MgCdZn2Se4 [Cm] by MACE-MPA-0 (machine-learned potential) → lowest optical phonon at the zone centre (negative if imaginary) 38.85 cm⁻¹